[GLLB-SC] OsSb2 (Pnnm): electron band mass = 0.64 m₀
[PBEsol] Al1 O3 Sc1 (R32, no. 155): electron band mass = 1.81 m₀
[PBE+D3(BJ)] Al1 Cu2 Ga1 S4 (I-4, no. 82): electron band mass = 0.18 m₀
[PBE+D3(BJ)] In2Ga2SSe3 (P3m1), +2.4% biaxial strain in the (0001) plane, other dimensions held: electron band mass = 0.11 m₀
[mBJ] InNbO4 (Cmmm): electron band mass = 0.99 m₀
[PBEsol] CaPbTi2O6 (P4mm) (remark: doubtful): electron band mass = 0.88 m₀
[vdW-DF-cx] ordered MoS1.5Se0.5, ultrathin sheet, in-plane strain: +2%, biaxial: electron band mass = 0.45 m₀
[optB86b-vdW] Ge1 O8 Si2 Sn1 (Cmm2, no. 35), ε_biax = -3% in the (001) plane, all other strains zero: electron band mass = 0.36 m₀
[rev-vdW-DF2] Ge1 S1 Se1 Sn1 (Pmc2_1, no. 26), ε_biax = +1% in the (001) plane: electron band mass = 0.28 m₀
[mBJ] Al1 In1 O3 (Cm, no. 8): electron band mass = 0.38 m₀
[PBEsol] Ga1 Mg1 O4 Sc1 (R3m, no. 160), ε_biax = +1.6% in the (0001) plane: electron band mass = 0.41 m₀
[PBEsol] I3 P1, ultrathin sheet: electron band mass = 0.43 m₀